Simulation summary

When CaCuO2 (calcium copper oxide) (Cmcm, orthorhombic) is calculated with r2SCAN+U, the max. atomic moment is 0.59 Bohr magnetons, the magnetization is 0.00 T and the energy advantage of parallel spin alignment over the best alternative arrangement is -153 meV per magnetic atom. When CaCuO2 (P4/mmm) is measured, the ordered moment is 0.51 μB (for Cu). We ran r2SCAN+U on Cu3Be2O5 (copper beryllium oxide) (P42/mmc, tetragonal) and found that its largest altermagnetic splitting between spin-up and spin-down bands is 1.16 eV.